{"formula": "ordered SnS1.25Te0.75", "sg": "Pm, no. 6", "xc": "r2SCAN+D3(BJ)", "a [angstrom]": 6.593, "lattice constant b [angstrom]": 3.828, "unit cell dimension c [angstrom]": 12.80}
{"formula": "IrCo4Ni3", "sg": "P3m1", "xc": "BLYP", "density of states N(E) averaged over approximately E_F ± 0.2 eV [states/eV per atom]": 1.198, "degree of spin polarisation around E_F [%]": -50.45, "largest on-site spin moment [Bohr magnetons]": 1.647}
{"formula": "AgIn", "sg": "Pmma, no. 51", "xc": "vdW-DF-cx", "density of states N(E) averaged over approximately E_F ± 0.4 eV [states/eV per atom]": 0.291}
{"formula": "alpha-GaBr2", "case": "(001)-oriented surface, 10.0 Å film", "xc": "DFT-PBEsol", "specific surface energy [J/m²]": 0.03}
{"formula": "CuAgSb", "sg": "I4/mmm, no. 139", "case": "(100)-oriented surface, 4.2 Å film", "xc": "DFT-PBEsol", "calculated E_g [eV]": 0.00}
{"formula": "Mg3Pd12Al", "sg": "P4/mmm", "case": "neutral Al-on-Mg antisite (site 2 of 2), 32-atom cell, from the pure elements", "xc": "PET-OMat-S (machine-learned potential)", "formation enthalpy [eV]": -0.53}
{"formula": "Mg2Pb2SnSe2Te3", "sg": "Imm2, no. 44", "xc": "DFT-HSE06", "calculated E_g [eV]": 1.03}
{"formula": "CrRuP2", "sg": "Pmc21, no. 26", "case": "(110)-oriented surface, 8.1 Å film", "xc": "DFT-r2SCAN", "electron work function [eV]": 5.13}
{"formula": "NbBi2NaO6", "sg": "P21/c, no. 14", "xc": "OFR2", "remark": "doubtful: it includes the strain energy of another functional's geometry", "formation energy from the elements [eV per atom]": -1.90}
{"formula": "ZrTiCrN3", "sg": "I4mm, no. 107", "case": "(110)-oriented surface, 4.3 Å film", "xc": "DFT-HSE06", "net magnetization [Bohr magnetons per atom]": 0.57}
{"formula": "HfZr2Ru3Co3Al3", "sg": "Imm2", "xc": "DFT-r2SCAN", "elastic Debye temperature θ_D [K]": 482.7}
{"formula": "Al2SrBa2As4", "sg": "P-1, no. 2", "case": "V_{Ba}⁰, 36-atom cell", "xc": "DFT-HSE06", "calculated largest gap near E_F [eV]": 0.817, "calculated HOMO-LUMO energy gap ΔE_HL [eV]": 0.000}